hybrid DFT (HSE06) gives a K_i center in 2H-molybdenum diselenide a closest potassium–selenium distance, charge state +1 of 2.76 Å.

hybrid DFT (HSE06) gives a K_As center in monoclinic arsenic selenide (on the 4e site with 3 Se neighbours at a mean 2.42 Å) a closest potassium–selenium distance, charge state 0 of 3.15 Å, an off-center distance of the K dopant, charge state 0 of 1.07 Å, a closest potassium–selenium distance, charge state -2 of 3.10 Å and an off-center distance of the K dopant, charge state -2 of 0.82 Å.